DFT results

At the DFT-HSE06 level, the S$_\text{Si}$–Sn$_\text{Si}$ pair in diamond cubic Si (charge +1, spin 1/2, about C3v symmetry) (remark: probably depends on the cell's size) shows a sum of S atomic spin populations of 0.04 electrons, a sum of Si atomic spin populations of 0.89 electrons and a sum of Sn atomic spin populations of 0.07 electrons.